DFT results

Formula, Symmetry, Functional, Result
monoclinic Ge2S3, No. 15, r2SCAN+rVV10, density 3.66 g/cm³; cohesive energy 3.72 eV/atom
rhombohedral LiMoN2, No. 160, r²SCAN, density 5.65 g/cm³; energy above competing phases 41 meV/atom; cohesive energy 4.82 eV/atom; states at Fermi level 0.60 per eV per atom